Q: What does vdW-DF-C09 give for Ti2Pt2GeSi [P-4m2] (remark: doubtful)?
A: The effective mass of electrons is 0.56 mₑ.

Task: estimate the r²SCAN result for Rb2MgSiS4 [I-42m].
Answer: effective mass of electrons 0.32 mₑ